Simulation summary

## FeB [Cmcm], +1.5% uniaxial strain along [010], other dimensions held
TPSS results
total magnetic moment per atom: 0.8 μ_B/atom
experimental value: unstrained FeB (Pnma): saturation moment per atom = 0.56 μB (extrapolated to 0 K)

## Mg1 S1 Se2 Zn2 [#44]
PBEsol results
calculated Eg (direct): 1.688 eV

## Ag2 Be1 Pb1 Se4 [#82]
r2SCAN results
ρ: 6.144 g cm⁻³
average nearest-neighbour interatomic distance: 2.398 Å
lattice constant a: 5.997 Å
cell length c: 11.24 Å
mean Pb-site bond distance (CN = 4): 2.689 Å

## Cu4 In3 Sb2 Sn3 [#160]
LDA results
remark: doubtful: it includes the strain energy of another functional's geometry
formation energy: 0.0 eV/atom

## C6H28N6S6Pb2 [P-1]
r2SCAN results
remark: doubtful: the cell isn't fully relaxed; without LO-TO splitting
highest Γ-point phonon frequency: 3448 cm-1

## Co1 Ga1 Os1 Zr1 [#216], constrained to the ZrFeCoGa lattice
HSE06 results
remark: doubtful
calculated band gap: 0.6 eV

## Ta1 Zn7 [#225], uniaxially strained by +3% along [111], zero transverse strain
WC results
electronic density of states near the Fermi level (within about 0.2 eV): 0.306 states/eV per atom

## Ca1 F6 Ni1 [#148], under biaxial strain of +1.2% in the (112̄0) plane
r2SCAN results
volume per atom: 13 Å³ per atom